{"formula": "2H-SiC", "sg": "P63mc", "case": "started as wurtzite", "xc": "GW (G₀W₀@PBE)", "computed E_g [eV]": 3.17, "expt.": "band gap = 3.2 eV (2H)"}